DFT results

According to r²SCAN, Hf3K2OF12 [R-3m] has an elastic constant C11 of 179 GPa, an elastic constant C12 of 66.5 GPa, an elastic constant C13 of 24.9 GPa, an elastic constant C33 of 72.8 GPa, an elastic constant C44 of 26.1 GPa and an elastic constant C14 of -2.2 GPa.
According to r²SCAN, Al2Pd3Hf3 [P63/mcm] has an optical dielectric constant (real part, 633 nm) of 8.7 and an imaginary part of the dielectric function at 633 nm of 22.
At the r²SCAN level, Al2Zn3Ba2 [C2/m] shows a modulus of the aluminum nuclear quadrupole coupling e²Qq/h of 5.47 MHz and a position of the highest-frequency peak in the aluminum NQR spectrum of 1.61 MHz.
At the r²SCAN level, BaMg2As2O8 [R-3] shows a rate of change of the band gap with pressure of -2.8 meV/GPa, a theoretical bandgap volume deformation potential αV of 0.15 eV, a theoretical direct-gap volume deformation potential aV of 0.15 eV and a hydrostatic bulk modulus of 52.5 GPa.
According to r²SCAN+U, HfMnLi4O6 [C2] has an energy above hull (E_hull) of 31 meV per atom, a theoretical density of 5.36 g/cm3 and a spin-orbit-corrected formation energy per atom of -2.608 eV atom⁻¹.
At the r²SCAN level, ZnAg6F8 [R-3] shows a me* in the ab plane of 0.48 m0 and an effective electron mass in the c direction of 0.53 m0.
At the r²SCAN level, Pd6Ca2SiB [R-3m] shows a theoretical E_gap of 0.00 eV.
At the r²SCAN+rVV10 level, ordered Sr0.5Ca2.5Sb2 [C2/m] shows an energy separation between the two highest valence bands of 0.73 eV.
According to r²SCAN, AlRh4Ti2Y [R-3m] has an occupation n_4d per Y atom of 2.1, a normalized first moment of the occupied Y 4d projected density of states about EF of -2.37 eV, an occupation n_3d per Ti atom of 2.7, a normalized first moment of the occupied Ti 3d projected density of states about EF of -2.50 eV, an occupation n_4d per Rh atom of 8.4 and a normalized first moment of the occupied Rh 4d projected density of states about EF of -3.03 eV.
According to r²SCAN, Rb2Nd(NO3)5·4H2O [Cc] has an effective hole mass 3° away from the [101] direction of 33 m0.
According to r²SCAN, Ca2Ti3O8 [C2/m] has a modulus of elasticity in shear of 57.8 GPa, an E-modulus of 153 GPa, a Poisson coefficient of 0.32, a theoretical density of 3.65 g/cm3, a hydrostatic bulk modulus of 138 GPa and a universal anisotropy of 0.84.
According to HSE06, Pu4PI5 [C2/m] has a theoretical single-spin-channel band gap of 2.89 eV.